First-principles data

1. Si2Cl6 adsorbed on α-cristobalite SiO2(101) with 4.9 single silanols per nm², coverage 0.61 per nm², intact: ωB97M-V//r²SCAN+rVV10 (remark: the same calculation in r2SCAN+rVV10 missed its lab check) energy of adsorption, negative when adsorption is favorable -0.66 eV
2. Mo(CO)6* on O-precovered Mo(110), 9.1 O nm⁻², 1.75 nm² cell: rev-vdW-DF2 (remark: this method missed its lab check on clean surfaces) Ead (negative = bound) -3.37 eV, change in adsorbate binding energy from the clean surface (positive = weakened, negative = strengthened) 1.32 eV